Crystal, Symmetry, Case, Theory, Remark, Result, measured
N7 Nb1 Ti4 Zr2, "R-3m, rhombohedral", -, optB88-vdW, -, "near-Fermi-level density of states (DOS, window half-width ≈ 0.4 eV) 0.416 states/eV per atom", -
Co1 Mg1 Zr1, "Cmcm, orthorhombic", -, vdW-DF-cx, -, "near-Fermi-level density of states (DOS, window half-width ≈ 0.2 eV) 0.723 states/eV per atom", -
La3YO6, P-6m2, "neutral O vacancy, 30-atom cell", r2SCAN+D3(BJ), "doubtful: the moment doesn't fit the electron count, so bands are partly filled on this k-mesh", net spin magnetisation per cell 0.926 μB; largest local spin magnetic moment μ_spin 0.045 μB, -
(101) beta-Ag2CdI4 surface, "I-42m, tetragonal", 22.7 Å thick film, PBEsol, -, γ_surf 0.1 J/m2, -
(0001) hexagonal LaH3O3 surface, -, 3.8 Å thick film, BLYP, doubtful: it includes the strain energy of another functional's geometry, γ_surf 0.3 J/m2, -
K2CaSnO4, P2/m, "neutral Ca-on-Sn antisite, 32-atom cell, from the pure elements", HSE06, doubtful: it includes the strain energy of another functional's geometry, formation energy 1.9 eV, -
S2 Ti1, "P63mc, hexagonal", "isolated sheet, thickness 1 layer", HSE06+D3, -, mean nearest-neighbour distance 2.409 Å; out-of-plane distance between the outermost atoms 2.806 Å; a 3.393 Å, -
In1 Mg1 Zn1, "P-6m2, hexagonal", -, LDA, -, calculated E_gap 0.0 eV, -
ilmenite-type LiNbO3, R-3, "B substituting for Li, 12.5% B", HSE06, -, calculated largest eigenvalue gap in the neighborhood of the Fermi level 4.449 eV; calculated HOMO-LUMO gap 0.788 eV, undoped LiNbO3 (R3c): band gap 4.0 eV (approximate)
Ga4 Ge1 N6 Zn1, "Cm, monoclinic", "Sn_Ga (site 1 of 2), site fraction 1/12", HSE06, -, calculated largest eigenvalue gap in the neighborhood of the Fermi level 2.091 eV; calculated HOMO-LUMO gap 0.000 eV, -
As1 Hf2 P1, "R-3m, rhombohedral", "Ta_Hf, site fraction 1/32", SOGGA, -, substitutional energy 1.5 eV, -
Al2 Ga5 Sb7, "Cm, monoclinic", "Ge_Ga (site 5 of 5), site fraction 1/15", PBEsol, -, "a 7.533 Å; unit-cell edge length b 4.354 Å; c lattice constant 24.81 Å; ⟨dNN⟩ (dopant site, 4-fold coordination) 2.698 Å; relative variation of the volume per atom 0.810 %", -
(10-10) Al3 Ti2 Zn1 surface, "P63/mmc, hexagonal", 4.4 Å thick film, BEEF-vdW, doubtful: it includes the strain energy of another functional's geometry, γ_surf 1.7 J/m2, -
(110) Ag2 Cu7 surface, "Immm, orthorhombic", 4.2 Å thick film, LDA, doubtful: it includes the strain energy of another functional's geometry, γ_surf 1.6 J/m2, -
anhydrous phase B-type Mg14Ge5O24, -, "V_O^0 (site 3 of 9), 86 atoms/cell", HSE06, -, calculated largest eigenvalue gap in the neighborhood of the Fermi level 3.788 eV; calculated HOMO-LUMO gap 3.788 eV, -
Bi2 O9 Si3, "P63/m, hexagonal", "K_Bi, site fraction 1/4", CAM-B3LYP, doubtful, calculated largest eigenvalue gap in the neighborhood of the Fermi level 5.163 eV, -
Ge6 Si1 Sn1, "Cm, monoclinic", "V_Si^0 (next to 4 Ge), 48 atoms/cell", HSE06, doubtful: a label or description may not fit the structure that was computed, "near-Fermi-level density of states (DOS, window half-width ≈ 0.4 eV) 0.102 states/eV per atom", -
(11-20) Hf2 N1 Zn1 surface, "R-3m, rhombohedral", 9.6 Å thick film, vdW-DF3-opt1, -, electron work function 3.6 eV, -
B2 Cr1 Nb2, "P4/mbm, tetragonal", -, PBEsol+SOC, -, "near-Fermi-level density of states (DOS, window half-width ≈ 0.4 eV) 0.357 states/eV per atom", -
Ca2 Rh3 Zn1, "R-3m, rhombohedral", "Rh_Zn^0, 24 atoms/cell", r2SCAN, -, average outward displacement of the defect's nearest neighbors 0.004 Å; greatest distance moved by any host atom 0.032 Å, -
C1 Mo2, "P-31m, trigonal", "Cu_Mo, site fraction 1/18", r2SCAN, doubtful, substitutional energy 1.3 eV, -
(100) Hf1 Mo1 N6 Ti4 surface, "C2/m, monoclinic", 13.6 Å thick film, r2SCAN+D3(BJ)-ATM, -, electron work function 3.4 eV, -
Cd1 Mg2 Se4 Zn1, "P3m1, trigonal", "Sb_Cd, site fraction 1/4", PBEsol+D3, "doubtful: the moment doesn't fit the electron count, so bands are partly filled on this k-mesh", net spin magnetisation per cell 0.695 μB; largest local spin magnetic moment μ_spin 0.184 μB, -
Al3 Ga1 Sb4, "P-43m, cubic", -, PBEsol, -, empirically estimated Vickers hardness 4.432 GPa; aggregate compressional wave velocity VP 4.517 km s⁻¹; transverse elastic wave velocity in the polycrystal 2.542 km s⁻¹; θD from elastic constants 273.6 K, -